First-principles data

Q: What does r²SCAN give for ordered Zr0.75Ti0.25O2 in #38 (remark: doubtful: it includes the strain energy of another functional's geometry)?
A: The E_f is -3.61 eV per atom.